DFT results

Formula & Symmetry & System & Method & Remark & Result \\
\hline
KCoCl3 & - & slab cut parallel to the (10-10) plane, ca. 12 Å thick, in the ordered crystal's own setting & DFT (PBEsol) & - & density of states within about 0.2 eV of the Fermi level 0.848 states/eV per atom; spin polarisation near the Fermi level -94.44 %; largest spin moment on one atom 2.451 μB \\
SrMgAu5 & I-4m2 & (100) surface, 3.6 Å film & rev-vdW-DF2 & doubtful & density of states within about 0.2 eV of the Fermi level 0.384 states/eV per atom \\
rhombohedral Au6Zn8Ga & R-3 & (0001) face, 10.7 Å thick film & r2SCAN+SOC & - & density of states within about 0.2 eV of the Fermi level 0.352 states/eV per atom \\
tetragonal Sr4Ag & I4/m & (001) face, 6.0 Å thick film & DFT (r2SCAN) & doubtful & density of states within about 0.2 eV of the Fermi level 1.111 states/eV per atom \\
tetragonal MgCoGe & P4/nmm & (100) face, 9.6 Å thick film & r2SCAN+rVV10 & - & density of states within about 0.2 eV of the Fermi level 0.821 states/eV per atom \\
orthorhombic Pt3Ni & Pmmm & (110) face, 8.8 Å thick film & DFT (LDA) & - & density of states within about 0.2 eV of the Fermi level 1.926 states/eV per atom; spin polarisation near the Fermi level -29.45 %; largest spin moment on one atom 0.772 μB \\
Hf2Sn & I4/mmm & - & vdW-DF-C09 & - & density of states within about 0.2 eV of the Fermi level 0.509 states/eV per atom; mean Fermi velocity 3.329 10⁵ m/s \\
monoclinic Nb2TiSe6 & C2/m & - & rVV10 & - & density of states within about 0.2 eV of the Fermi level 0.629 states/eV per atom; shear modulus (Hill average) 25.68 GPa; Young's modulus (Hill average) 64.12 GPa; Poisson's ratio (Hill average) 0.248 \\
tetragonal Hf4VN4 & I4/m & (100) face, 13.8 Å thick film & DFT (r2SCAN) & - & density of states within about 0.2 eV of the Fermi level 0.434 states/eV per atom \\
monoclinic NiCo2Se4 & C2/m & - & TM & - & density of states within about 0.2 eV of the Fermi level 0.583 states/eV per atom \\
Ca2Au2Al & - & slab cut parallel to the (100) plane, thickness: approx. 15 Å, indexing: ordered cell, substitution: Cu for outermost Au & DFT (PBEsol) & - & density of states within about 0.2 eV of the Fermi level 0.529 states/eV per atom \\
trigonal AgAuCuSn & P3m1 & (11-20) face, 6.3 Å thick film & r2SCAN+D3(BJ) & doubtful & density of states within about 0.2 eV of the Fermi level 0.341 states/eV per atom \\